Compound	System	Functional	Remark	Lower limit of log10 of the uptake rate on Cl-terminated SiGe over that on SiO2 (400 °C)	Lower limit of log10 of the uptake rate on Cl-terminated SiGe over that on SiO2 (500 °C)	Lower limit of log10 of the uptake rate on Cl-terminated SiGe over that on SiO2 (600 °C)	Upper limit of log10 of the uptake rate on Cl-terminated SiGe over that on SiO2 (400 °C)	Upper limit of log10 of the uptake rate on Cl-terminated SiGe over that on SiO2 (500 °C)	Upper limit of log10 of the uptake rate on Cl-terminated SiGe over that on SiO2 (600 °C)
Cl:Si0.5Ge0.5(100)-2×1 (one Cl per dimer atom) vs a-SiO2 (4.1 OH nm⁻²)	initial uptake of GeCl4 with no inhibitor, precursor at 10 Pa	transition-state theory on optB88-vdW//r2SCAN+rVV10 (no better than guessing on published processes)	r2SCAN+rVV10 missed its lab check on sticking probabilities; first steps on ideal surfaces, not a film's selectivity; one patch of a glass that a learned potential made; the limits are for a further step that takes 1 s or no time; the reference surface relaxed to a lower form; the slab has a lower form; this approach missed its lab check on selectivity; uptake on Cl-terminated SiGe may be too low; uptake on SiO2 may be too high	-14.2	-14.0	-13.8	-12.8	-11.0	-9.7